rev-vdW-DF2//r²SCAN+rVV10 gives 1-hexyne adsorbed on amorphous Si3N4 with 4.3 NH2 and 4.3 NH per nm² (1.16 nm² cell) (remark: not checked against measurements; one patch of a glass that a learned potential made; the slab has a lower form) an adsorption energy for molecular (undissociated) adsorption, negative if favorable of -0.71 eV. PBEsol on HSE06 geometries gives F on O's site next to a vacancy of In in bixbyite In2O3 (Ia-3) (charge -1, spin 1/2, on the In site with 6 O at a mean 2.19 Å, about C1 symmetry, nucleus: F with 3 In at 2.21 to 2.31 Å, part of the defect, 4.61 Å from the atom with the most spin) (remark: this charge is never the stable one; in a test radical the isotropic part was over 25% off the all-electron value) a ¹⁹F isotropic hyperfine interaction A_iso of -0.28 MHz and a ¹⁹F dipolar hyperfine coupling T (A∥ = A_iso + 2T) of 0.88 MHz. a collision-limit estimate on PBE0-D3(BJ) gives the gas-phase reaction [Ge(OtBu)2]2 → 2 Ge(OtBu)2 (remark: not checked against measurements) a maximum possible log10 k∞ at 200 °C, k∞ in s⁻¹ of 10.0 and a maximum possible log10 k∞ at 300 °C, k∞ in s⁻¹ of 11.9. RPBE//rev-vdW-DF2 predicts that the reaction Al(CH3CH(CH2)CH3)3Cl* + NiCl* → Al(CH3CH(CH2)CH3)2Cl* + Ni(CH3CH(CH2)CH3)Cl* on Al/Ni-terminated NiAl(110) (remark: only an estimate, as no saddle converged) has an E_a relative to separately adsorbed reactants of 0.02 eV. HSE06 predicts that the point defect Ta(Si) in zinc-blende Si₀.₅Ge₀.₅ (No. 216) (an ordered alloy, in its lowest form at each charge) (remark: not checked against measurements) has a formation enthalpy change ΔH_f of the defect (q = +1, E_F = E_VBM) at -1.5% hydrostatic volumetric strain of -29 meV, a change in defect formation energy at -2% biaxial strain in the (001) plane, most favorable orientation, charge state +1, Fermi level at the VBM of -164 meV, a strain-induced shift in formation energy for the lowest-energy defect orientation, uniaxial stress along [110], -1% strain, q = +1, E_F = E_VBM of -30 meV and a strain-induced shift in formation energy for the lowest-energy defect orientation, uniaxial stress along [110], +1% strain, q = +1, E_F = E_VBM of -29 meV. PBEsol gives the band of the rock of CH3 bonded to Si (the lower in wavenumber of 2 such; one mode per cell) at the reacting site after the step O-H* + SiMe2(NMe2)2 → O-SiMe2(NMe2)* + HNMe2 on hydroxylated monoclinic HfO2(-111), with 2.3 terminal OH and 2.3 bridging OH per nm² (1.3 nm² cell) (remark: such values missed their lab check in r2SCAN+rVV10; the product may have lower forms) a harmonic wavenumber of 698 1/cm. PBEsol on r²SCAN geometries gives interstitial Zn in amorphous Al₂O₃ (charge +1, Fermi level at mid-gap, mean over cells' lowest sites) (remark: not checked against measurements; a learned potential made the glass) a formation energy in the Zn-rich limit (bulk Zn reference) of 1.48 eV and a solution energy relative to a free zinc atom of -0.10 eV. r²SCAN-D4//ωB97X-D3(BJ) gives the gas-phase ligand-exchange reaction AlF₃ + SiH₂I₂ → AlF₂I + SiH₂FI (remark: not checked against measurements) a molar reaction enthalpy Δ_rH at T = 298 K of -19.4 kJ mol⁻¹.